## monoclinic MgGaAs (C2), (100) surface, 14.8 Å thick
HSE results
specific surface energy: 0.5 J/m²

## orthorhombic Ca2PtO4 (Pbam), (100) surface, 8.6 Å thick
vdW-DF-C09 results
E_vac − E_VBM: 3.9 eV

## Mg4Rh5Zn (P4/mmm), (110) surface, 8.7 Å film
MS-PBEl results
density of states within about 0.2 eV of the Fermi energy: 0.617 states/eV per atom

## Ti4Co16CuNi3 (P-43m)
GGA-PBEsol results
computed bandgap energy: 0.0 eV

## BaCaZn4O6 (C2/m)
HSE results
computed bandgap energy: 3.0 eV

## namansilite (NaMnSi2O6), Pt incorporated on the Mn sublattice (Pt_Mn), substitution level 1/4
PBEsol+DMFT results
maximum dynamically screened moment of a d shell in the paramagnetic state: 4.828 μB
largest instantaneous d-shell moment m_inst: 4.844 μB

## PdNi2InSb (P3m1)
PET-OMat-S (machine-learned potential) results
remark: without LO-TO splitting
maximum zone-center phonon frequency (no LO-TO splitting): 259 1/cm

## rhombohedral MgCd3Zn2O6 (R3), neutral O vacancy (V_O) (site 1 of 4), 24-site supercell
HSE03 results
computed max. energy gap near E_F: 1.287 eV
computed HOMO-LUMO energy gap ΔE_HL: 1.287 eV

## Y2Mo2Ge2C, (100)-oriented slab, film thickness ~9 Å, plane indexed on the ordered lattice, Cr replacing the outermost Mo atoms
GGA-PBEsol results
work function Φ: 3.6 eV

## BSe, neutral B vacancy (V_B) in a sheet, 36-atom supercell, B-rich conditions
WC results
remark: doubtful: it includes the strain energy of another functional's geometry
defect formation enthalpy ΔH_f: 1.9 eV

## hexagonal Zr4GeC2As (P-6m2)
GGA-PBEsol results
E_form: -1.0 eV/atom

## tetragonal In3S4 (I41/amd)
PBEsol+D3(BJ) results
density of states within about 0.4 eV of the Fermi energy: 0.321 states/eV per atom

## Janus SnSSe (P3m1), neutral S vacancy (V_S), 27-atom cell, chemical potentials of the pure elements
r²SCAN+D3(BJ) results
remark: doubtful: it includes the strain energy of another functional's geometry
defect formation enthalpy ΔH_f: 2.1 eV

## Cs2CaCd2Te4 (C2/m), neutral Cd interstitial, 36-atom cell, from the pure elements
HSE results
defect formation enthalpy ΔH_f: 1.5 eV

## tetragonal RhPdAs (P4/nmm)
GGA-PBEsol results
remark: without LO-TO splitting
maximum zone-center phonon frequency (no LO-TO splitting): 295 1/cm

## trigonal LiYMo3O8 (P3m1), neutral O vacancy (V_O) (next to 1 Li), 26-atom cell, chemical potentials of the pure elements
r²SCAN results
defect formation enthalpy ΔH_f: 5.6 eV

## V2MoPd (P4/mmm), (110) surface, 10.8 Å film
r²SCAN results
density of states within about 0.2 eV of the Fermi energy: 1.003 states/eV per atom

## tetragonal IrCuO4 (I41md)
MACE-MPA-0 (machine-learned potential) results
K_0: 175 GPa

## HfSnS4, P substituting for S (next to 1 Hf and 2 Sn) in a sheet, 6.25% P
HSE results
computed max. energy gap near E_F: 1.468 eV
computed HOMO-LUMO energy gap ΔE_HL: 1.468 eV
net spin magnetization integrated over the cell: 1 μB
maximum site-projected spin moment: 0.507 μB

## TiSn3NbS10 (P3m1), neutral Sn vacancy (site 1 of 3), 45-atom cell, from the pure elements
HSE06+D3(BJ) results
remark: doubtful: it includes the strain energy of another functional's geometry
defect formation enthalpy ΔH_f: 8.0 eV

## tetragonal SrPtAl6 (P4/mmm), Cu incorporated on the Pt sublattice (Cu_Pt), substitution level 1/4
DFT-LDA results
density of states within about 0.4 eV of the Fermi energy: 0.286 states/eV per atom

## orthorhombic LuCuO3 (Pnma)
GGA-PBEsol results
K_0: 148 GPa

## L12 Cu3Zn, Au incorporated on the Cu sublattice (Au_Cu), substitution level 1/24
r²SCAN results
substitution energy: -0.1 eV

## trigonal CsInBiH (P3m1)
GGA-PBEsol results
remark: without LO-TO splitting
maximum zone-center phonon frequency (no LO-TO splitting): 1378 1/cm